Computed values

* BeZnTe₂ (No. 31): r²SCAN0 theoretical Eg (direct) 3.537 eV
* tetragonal scheelite BVO: HSE06 theoretical Eg (direct) 3.494 eV
* lead(IV) sulfide (PbS₂) (No. 227): DD-RSH-CAM theoretical Eg (direct) 1.442 eV
* CaSnAs₂O₈ (No. 12): WC theoretical Eg (direct) 2.542 eV